Simulation summary

DFT-PBEsol predicts that a neutral vanadium vacancy in Hf$_3$VCN$_3$ (Amm2) (32-site supercell) (remark: doubtful) has a density of states within about 0.4 eV of the Fermi energy of 0.295 states/eV per atom, a spin polarization near E$_F$ of 4.50 %, a net spin magnetisation per cell of 0.216 μ_B and a maximum site-projected spin moment of 0.852 μ_B.

WC predicts that a substitutional Au impurity at the Ru site in ScRuAl$_5$ (P4/mmm) (1 out of 4) (remark: doubtful: it includes the strain energy of another functional's geometry) has an energy of substitution of 0.6 eV.

DFT-HSE06 gives a neutral Co vacancy (site 1 of 3) in NbCoAl (Amm2) (36-atom cell) a density of states within about 0.4 eV of the Fermi energy of 0.625 states/eV per atom.

vdW-DF3-opt2 predicts that a neutral Ta-on-Hf antisite (next to 6 Te) in Hf2TaSe3Te3 (P3m1) (36-atom cell, from the pure elements) (remark: doubtful: it includes the strain energy of another functional's geometry) has an E$_f$ of 1.4 eV.

DFT-HSE06 predicts that a substitutional Hf impurity at the Fe site (site 2 of 2) in FeSi$_2$ (Cmce) (1 out of 16) has an energy of substitution of 2.9 eV.

optB88-vdW predicts that a neutral Al interstitial in Hf2AlN (R-3m) (28-atom cell) has a density of states within about 0.4 eV of the Fermi energy of 0.423 states/eV per atom.

DFT (LDA) predicts that VPt$_3$S$_2$Se$_6$ (Pm) (remark: doubtful: it includes the strain energy of another functional's geometry) has a heat of formation of -0.4 eV per atom.

DFT (LDA) predicts that the (10$\bar{1}$0) surface of Pt$_2$In$_3$ (P$\bar{3}$m1) (t$_{film}$ = 3.9 Å) (remark: doubtful: it includes the strain energy of another functional's geometry) has a surface energy γ of 1.6 J/m^2.

HISS gives Mn$_3$FeSn$_2$F$_{12}$ (C2) a magnetic moment of 1.1 μB/atom.

DFT-HSE06 predicts that a neutral B vacancy in TlCoB$_2$O$_6$ (R$\bar{3}$) (relative to the pure elements, supercell of 30 atoms) (remark: doubtful: it includes the strain energy of another functional's geometry) has an E$_f$ of 10.2 eV.

optPBE-vdW predicts that Hf$_5$Te$_4$ (I4/m) has a density of states within about 0.4 eV of the Fermi energy of 0.601 states/eV per atom.

DFT-PBEsol gives a (100) slab of Rb$_2$NaMnF$_6$ (thickness ~12 Å, Br replacing the outermost F atoms) an average nearest-neighbor distance of 2.222 angstrom, a thickness excluding van der Waals radii of 12.93 angstrom and a shortest interatomic distance between a substituted site and the remainder of the film of 2.432 angstrom.

r²SCAN+rVV10 gives a substitutional Mo impurity at the Hf site in HfS$_3$ (P2$_1$/m) (1 out of 8) an a of 5.071 angstrom, a lattice constant b of 3.548 angstrom, a c of 9.035 angstrom, a doped-site bond distance d$_{avg}$, averaged over the 8 nearest neighbours of 2.534 angstrom and a volume change per atom of -1.462 %.

DFT-HSE06 predicts that a substitutional Hf impurity at the Ti site (10-fold site) in Ti$_3$Bi (C2/c) (1 out of 24) has a density of states within about 0.4 eV of the Fermi energy of 0.680 states/eV per atom.

rVV10 predicts that a neutral Sb vacancy (site 1 of 3) in Sb$_3$AsTe$_3$ (C2/m) (relative to the pure elements, supercell of 42 atoms) has an E$_f$ of 1.5 eV.

SCAN+rVV10 gives Ca$_2$HgI$_4$ (R$\bar{3}$m) a theoretical band gap of 3.7 eV.

DFT-HSE06 gives a substitutional Ru impurity at the Pb site in galena (PbS) (1 out of 16) (remark: doubtful: it includes the strain energy of another functional's geometry) an energy of substitution of 2.2 eV.

SevenNet-0 (machine-learned potential) predicts that a neutral Ga vacancy (next to 4 P) in In$_4$Ga$_2$P$_5$As (Pm) (relative to the pure elements, supercell of 24 atoms) has an E$_f$ of 2.8 eV.

HSE12s gives a substitutional In impurity at the Ti site in h-TiAl$_2$ (1 out of 12) a density of states within about 0.4 eV of the Fermi energy of 0.372 states/eV per atom.

DFT (LDA) predicts that InAl$_2$As$_3$ (Pmn2$_1$) (remark: doubtful: it includes the strain energy of another functional's geometry) has a heat of formation of -0.4 eV per atom.

vdW-DF2 gives NbW$_6$Mo (P4/mmm) a density of states within about 0.4 eV of the Fermi energy of 0.450 states/eV per atom.

DFT-PBEsol predicts that a neutral Br vacancy defect (Vac_Br) (site 1 of 2) in Cs2AsBr5 (I4mm) (32-atom cell, from the pure elements) has an E$_f$ of 1.8 eV.

SCAN gives a substitutional Sr impurity at the Mo site in Mg$_2$Mo$_3$O$_8$ (P6$_3$mc) (1 out of 6) (remark: doubtful: it includes the strain energy of another functional's geometry) an energy of substitution of 1.2 eV.

HSE12 predicts that a neutral W-on-Mn antisite defect (site 1 of 4) in ordered W$_{0.75}$Mo$_{0.25}$Mn$_2$ (P3m1) (36-site supercell) has a density of states within about 0.4 eV of the Fermi energy of 0.675 states/eV per atom.